When ScN [Fm-3m] (in tension along [111], other stresses relaxed) is calculated with DFT-r2SCAN, the strain perpendicular to both the pulling direction and [1-10] at 1% axial extension is -0.2 %, the strain perpendicular to both the pulling direction and [1-10] at 2.5% axial extension is -0.4 %, the strain perpendicular to both the pulling direction and [1-10] at 5% axial extension is -0.7 % and the strain perpendicular to both the pulling direction and [1-10] at 7.5% axial extension is -0.9 %. When an ordered alloy with aluminum at a site fraction x = 1/16 on the germanium sublattice of germanium [Fd-3m] (F-43m Ge15Al cell, zero net charge, [111] tensile loading, transverse and shear stresses relaxed) is calculated with DFT-r2SCAN, the strain perpendicular to both the pulling direction and [1-10] at 15% axial extension is -1.8 %, the strain perpendicular to both the pulling direction and [1-10] at 17.5% axial extension is -1.8 %, the strain perpendicular to both the pulling direction and [1-10] at 18.6% axial extension is -2.0 %, the strain perpendicular to both the pulling direction and [1-10] at 20% axial extension is -2.0 % and the strain perpendicular to both the pulling direction and [1-10] at 22.5% axial extension is -2.4 %. When ZnTe [F-43m] (in tension along [111], other stresses relaxed) is calculated with DFT-r2SCAN, the strain perpendicular to both the pulling direction and [1-10] at 1% axial extension is -0.2 %, the strain perpendicular to both the pulling direction and [1-10] at 2.5% axial extension is -0.5 %, the strain perpendicular to both the pulling direction and [1-10] at 5% axial extension is -1.0 %, the strain perpendicular to both the pulling direction and [1-10] at 7.5% axial extension is -1.4 %, the strain perpendicular to both the pulling direction and [1-10] at 10% axial extension is -1.6 % and the strain perpendicular to both the pulling direction and [1-10] at 12.5% axial extension is -1.8 %. When hexagonal gallium(II) sulfide [P63/mmc] (isostructural with β-GaS, [0001] tensile strain under uniaxial stress conditions) is calculated with r²SCAN+rVV10 (remark: the structure may change to another form before the highest stress), the [2-1-10] lateral strain at a longitudinal tensile strain of 10% is -0.2 % and the [2-1-10] lateral strain at a longitudinal tensile strain of 12.5% is -0.2 %.